When the surface reaction CH2C(CH)CH2_ads → CH2CCH2_ads + CH_ads at the Al/Ir-terminated (110) surface of IrAl is calculated with RPBE//rev-vdW-DF2, the energy barrier for the surface reaction from the adsorbed initial state is 0.63 eV.
We ran PBE0-D3(BJ)//ωB97X-D3(BJ) on gaseous VO2Cl (name: chlorodioxovanadium) (remark: not checked against measurements) and found that its electron affinity at the fixed neutral geometry is 2.74 eV and its adiabatic electron affinity E_ea is 3.09 eV.
We ran binary-encounter-Bethe (BEB) theory on Hartree-Fock orbitals with an ωB97M-V threshold on gaseous TiCl4(NH3) (name: amminetetrachlorotitanium) (remark: not checked against measurements; Hartree-Fock's electronic state may differ from DFT's) and found that its σ_ion (total, electron impact, 100 eV) is 17.5 Å², its σ_ion (total, electron impact, 200 eV) is 13.8 Å², its σ_ion (total, electron impact, 500 eV) is 8.05 Å² and its σ_ion (total, electron impact, 1000 eV) is 4.86 Å².
We ran HSE06 on r²SCAN geometries on an In atom (bonded to 5 O; 3.73 Å from the defect) at interstitial H (charge -1; as H on metal; nearest metals Ga at 1.5 Å, In at 3.0 Å, Ga at 3.2 Å, Ga at 3.4 Å and Ga at 3.5 Å) in reduced-density amorphous InGaZnO4 (ρ = 4.75 g cm⁻³) (remark: such values missed their lab check, which had only other elements; a learned potential made the glass; usually not the lowest form at this charge) and found that its ¹¹⁵In quadrupolar coupling constant C_Q is 257 MHz.
When the reaction Si-H* + HfCl4 → Si-Cl* + HfHCl3 on hydrogen-terminated 4H-SiC(0001) surface with one H bonded to each topmost Si (supercell area 0.98 nm², p_gas = 10 Pa) is calculated with transition-state theory on rev-vdW-DF2//r²SCAN+rVV10 (remark: this method missed its lab check on sticking probabilities; on the hexagonally stacked one of this polytype's two terraces; other bonds change too), the log10 of the net rate per site in s⁻¹ at 150 °C, ignoring competing reactions is -16.4, the log10 of the net rate per site in s⁻¹ at 250 °C, ignoring competing reactions is -13.4, the log10 of the net rate per site in s⁻¹ at 350 °C, ignoring competing reactions is -11.3 and the log10 of the net rate per site in s⁻¹ at 450 °C, ignoring competing reactions is -9.7.
We ran r²SCAN+rVV10 on rescaled rev-vdW-DF2 geometries on diffusion of subsurface H toward the Pt(111) surface (H adlayer at 14.8 at./nm² (7 at./cell), only the most weakly held atom starting below the surface, from its energetically preferred site within a depth of 2.15 Å to its preferred surface site) (remark: not checked against measurements) and found that its overall activation energy (no ZPE) is 0.27 eV.
We ran RPBE on rescaled rev-vdW-DF2 geometries on P_Cu in Cu(111) (site depth 2.1 Å) (remark: the same calculation in rev-vdW-DF2 missed its lab check on pure metals) and found that its E_form(P_Cu) with respect to PH3(g) − 3/2 H2(g) and solid Cu is 0.34 eV and its seg. energy (ref. like site at depth 4.1 Å, negative favors this site) is 0.01 eV.
When a gain peak (mostly the antisymmetric C-H stretch of CH3 bonded to Si) in the infrared difference spectrum (after less before, reacting groups only, field normal to the surface, 20 cm-1 line width) of the step O-H* + SiMe3(NMe2) → O-SiMe3* + HNMe2 on hydroxylated α-Al2O3(0001), with 15.3 bridging OH per nm² (1.4 nm² cell) is calculated with r²SCAN+rVV10 (remark: such values missed their lab check in r2SCAN+rVV10; the product may have lower forms), the harmonic frequency ω is 3079 cm^-1.
We ran transition-state theory on optB88-vdW//r²SCAN+rVV10 on the reaction O-[C3H9Si]* + Hf(NMe2)4 → O-Hf(NMe2)3* + [C3H9Si]NMe2 (Hf(NMe2)4 = tetrakis(dimethylamido)hafnium) at a full inhibitor layer of (dimethylamino)trimethylsilane (bound by SiMe3(NMe2) + H* → SiC3H9* + C2H7N; 0.7 per nm²) on SiOCH, modeled as methylated amorphous SiO2 with 2.8 Si-CH3 and 1.4 OH per nm² (supercell area 1.45 nm², p_gas = 10 Pa) (remark: not checked against measurements; an unconfirmed saddle; one patch of a glass that a learned potential made; the slab may have a lower form; with estimated vibrations) and found that its log k (base 10, k in s⁻¹) for the surface reaction from the adsorbed state at 250 °C is -5.4.
We ran rev-vdW-DF2//r²SCAN+rVV10 on the reaction OH* + aniline → NHPh* + H2O on Si(100)-(2×1) surface with one OH and one H per dimer and all OH groups aligned on one side of the row (supercell area of 1.18 nm²) (remark: r2SCAN+rVV10 missed its lab check on barriers) and found that its reaction barrier from the adsorbed state is 1.48 eV and its transition-state energy referenced to the reactants at infinite separation is 0.72 eV.
When an isolated pair of neutral Y and Ir atoms (lowest electronic state found, the interaction energy over the bare nuclei's repulsion) is calculated with scalar-relativistic r²SCAN (remark: not checked against measurements), the screening function at r = 0.35 Å is 0.0820, the screening function at r = 0.4 Å is 0.0645, the screening function at r = 0.45 Å is 0.0509, the screening function at r = 0.5 Å is 0.0400, the screening function at r = 0.6 Å is 0.0256 and the screening function at r = 0.7 Å is 0.0172.
We ran r²SCAN + transition-state theory with r²SCAN vibrations on a native silicon interstitial (Si(i)) in cubic RhSi (rhodium silicide) (#198) (remark: this method missed its lab check on diffusion in compounds; its lowest form is Si on Rh's site plus Rh interstitial) and found that its log10 of the defect diffusion coefficient in cm²/s at 300 °C is -7.4.
We ran PBE0-D3(BJ)//ωB97X-D3(BJ) on gaseous W(CO)3 (name: tricarbonyltungsten) (remark: not checked against measurements) and found that its IP_vert is 8.17 eV, its adiabatic ionization energy (AIE) is 8.10 eV, its electron affinity at the fixed neutral geometry is 1.77 eV, its adiabatic electron affinity E_ea is 1.84 eV and its anion vertical electron detachment energy (VEDE) is 1.89 eV.
When Bi on C's site in C (Fd-3m) (charge +1, no free-carrier scattering, 1e20 defects/cm³) is calculated with HSE06 (partly with r²SCAN force constants) + T-matrix and Boltzmann transport (remark: the same calculation in r2SCAN missed its lab check on dopants that give free carriers; from a small supercell, whose images affect the defect strongly), the lattice thermal conductivity at 300 K with a boundary scattering length of 20 nm is 63.2 W/(m K), the lattice thermal conductivity at 300 K with a boundary scattering length of 100 nm is 170 W/(m K) and the lattice thermal conductivity at 300 K with a boundary scattering length of 1000 nm is 305 W/(m K).
When the gas-phase ion-pair formation e⁻ + CuCl(OH) → Cu(OH)⁺ + Cl⁻ + e⁻ is calculated with ωB97M-V//ωB97X-D3(BJ) (remark: not checked against measurements), the thermochemical threshold at 0 K is 8.73 eV.
We ran r2SCAN on F at a vacancy trap on the Al sublattice of cubic RuAl (ruthenium aluminide) (#221) (F coordinated by 2 Al and 2 Ru, one Ru displaced from its lattice site onto the Al sublattice) and found that its minimum F-Al distance is 1.94 Å, its minimum F-Ru distance is 2.47 Å and its off-centre distance of fluorine from the closest ideal ruthenium site (vacated) is 0.97 Å.
When Co(CO)3(NO) adsorbed on a-Si3N4 with 4.3 NH2/nm² and 4.3 NH/nm² (supercell area of 1.16 nm²) is calculated with transition-state theory on ωB97M-V//r²SCAN+rVV10 (remark: not checked against measurements; its electronic state is in doubt; one patch of a glass that a learned potential made; the reference surface relaxed to a lower form; the slab has a lower form), the Arrhenius E_des for intact molecular desorption at 250 °C is 0.48 eV, the log10 of the rate constant for non-dissociative desorption in s⁻¹ at 150 °C is 11.1, the log10 of the rate constant for non-dissociative desorption in s⁻¹ at 250 °C is 12.2 and the log10 of the rate constant for non-dissociative desorption in s⁻¹ at 350 °C is 13.0.
When orthorhombic LiCa2Ge3 (#58) (r²SCAN geometry, c < a < b setting) is calculated with r²SCAN+SOC + Boltzmann transport with a constant mean free path (remark: the same calculation in r2SCAN missed its lab check; so anisotropic that a polycrystal's value can lie far from the mean; numerically unsure, as it hardly conducts in one direction), the 1/(e·abs(mean R_H)) at 295 K is 0.685 ×10²² cm⁻³.
We ran HSE06 ΔSCF on HSE06+D3(BJ) geometries on a W atom (bonded to 5 Se at 2.47 to 2.55 Å; 2.6 Å from the defect's centre; 3.0 Å into the monolayer WSe2 from the interface) at a Se vacancy (charge -2; 1.6 Å into the monolayer WSe2 from the interface) in a stack of non-crystalline HfO2 on top of a single WSe2 monolayer (remark: atoms' shifts narrowly missed their lab check; one small model of the interface) and found that its core-level W 4f binding-energy shift (relative to the mean line inside the monolayer WSe2 without the defect) is -1.31 eV.
When the reaction Mo(cht)(CO)3 → C10H7MoO3* + H* (by C-H scission; Mo(cht)(CO)3 = tricarbonyl(cycloheptatriene)molybdenum) at a full inhibitor layer of acetic acid (bound by AcOH → C2H3O2* + ½ H2; 7.4 per nm²), less one molecule per cell, on clean W(110) surface (supercell area of 1.48 nm²) is calculated with r²SCAN+rVV10 (remark: not checked against measurements; a product has no bond to the surface, and might desorb), the ΔE, separated reactants → adsorbed products is 0.01 eV.
We ran optB86b-vdW on a bilayer of PtSSe (S-Pt-Se from the bottom) on H-MoTe2 in AbA CbA stacking (sites labeled bottom to top, uppercase for anions and lowercase for cations, strained to the same lattice parameter) (remark: not checked against measurements) and found that its out-of-plane potential difference (top minus bottom, in vacuum) is 225.0 mV, its rigid-layer shear mode frequency is 18.9 cm^-1 and its ω_LBM (rigid layers) is 23.2 cm^-1.
When ligand exchange in water (C10H8N2 + [Ru(H2O)6]³⁺ ⇌ [Ru(C10H8N2)(H2O)4]³⁺ + 2 H2O) (ligand, in any protonation state: 2,2′-bipyridine) is calculated with LC-ωPBE-D3(BJ)/SMD//B3LYP-D4 with no outer waters (remark: the same calculation in ωB97M-V/SMD missed its lab check; the method's mean absolute error on like measurements is 8.8 log units), the lg K for complex formation at 25 °C is 28.6.
When a 5-layer stack of WSe2 in AbA BaB AcA CaC AcA stacking (site order: bottom to top, uppercase = anion) is calculated with r²SCAN+rVV10, the interlayer distance between the facing atomic planes of layers 1 and 2 from the bottom is 3.268 Å, the interlayer distance between the facing atomic planes of layers 2 and 3 from the bottom is 3.275 Å, the interlayer distance between the facing atomic planes of layers 3 and 4 from the bottom is 3.261 Å and the interlayer distance between the facing atomic planes of layers 4 and 5 from the bottom is 3.268 Å.
We ran r2SCAN on an O atom (bonded to 4 Zn; 3.78 Å from the defect) at interstitial H (charge -1; as H on metal; nearest metals Zn at 1.7 Å, Zn at 1.7 Å, Zn at 1.8 Å, Zn at 2.8 Å and In at 3.2 Å) in amorphous In-Zn mixed oxide with a molar In-to-Zn ratio of 1:2 (remark: such values missed their lab check; a learned potential made the glass; it may ionize in a larger cell; usually not the lowest form at this charge) and found that its nuclear quadrupole coupling constant C_Q of ¹⁷O is -1.05 MHz and its asymmetry parameter η of the electric field gradient tensor is 0.12.